| Formula | System | Functional | Remark | Result |
|---|---|---|---|---|
| vacuum-separated HfO2 (011) slab containing 5 cation planes and constructed from the nonpolar orthorhombic structure (space group Pbcn) | indexed on a 4.9 × 5.7 × 5.2 Å cell, bare | HSE06 on r²SCAN+rVV10 geometries | not checked against measurements | total energy of the corresponding bulk phase relative to the bulk m-phase (P21/c) 65.5 meV per cation |
| isolated slab with 5 metal-atom layers built from bulk ferroelectric Pca21 ZrO2 in the (111) orientation | polar axis c, 1×2 cell, with 3 × (OH⁻ added on the positive face and H⁺ added on the negative face) per 92 Å² cell | r²SCAN on r²SCAN+rVV10 geometries | not checked against measurements | total energy of the corresponding bulk phase relative to the bulk m-phase (P21/c) 50.0 meV per cation |
| a free-standing (111) film of 2 cation layers cut from polar orthorhombic (Pca21) Hf0.5Zr0.5O2 | polar axis c, Hf and Zr in alternate planes, bare | PBEsol on r²SCAN+rVV10 geometries | not checked against measurements | total energy of the corresponding bulk phase relative to the bulk m-phase (P21/c) 55.2 meV per cation; vacuum level offset ΔE_vac (positive polar face minus negative polar face) -0.70 eV |